LaAuS₂ (Pmma, #51) | N12 (remark: doubtful: the gap is so narrow that the bands may be inverted) | average electron effective mass 0.60 m₀